According to RPBE//rev-vdW-DF2, SiH₃Cl on iPr-amd-precovered Ni/Si-terminated NiSi(111) (1.3 iPr-amd/nm²) (1.54 nm² cell, iPr-amd: N,N'-diisopropylacetamidinate) (remark: the same calculation in rev-vdW-DF2 missed its lab check on clean surfaces; an adsorbed state may be short-lived; the clean surface's cell may differ in width) has a coverage-induced change in adsorption energy from the clean surface (positive if weaker) of -0.03 eV.